Compound & Symmetry & Case & Method & Surface energy [J/m2] \\
\hline
LaCuIn2(100) slab & Cmcm & 9.0 Å thick film & DFT-PBEsol & 1.11 \\